{"formula": "RbKCa2Sb2", "sg": "#99", "xc": "PBEsol", "calculated widest gap near the Fermi level [eV]": 1.534, "calculated gap between filled and empty levels [eV]": 1.534}
{"formula": "MoGe", "sg": "#198", "xc": "PBEsol", "density of states within about 0.4 eV of the Fermi level [states/eV per atom]": 0.699}
{"formula": "Co4RhNiAl6", "sg": "#44", "xc": "r2SCAN", "net moment [μB per atom]": 0.17}
{"formula": "TaW2CN2", "sg": "#156", "xc": "PBEsol", "density of states within about 0.4 eV of the Fermi level [states/eV per atom]": 0.300}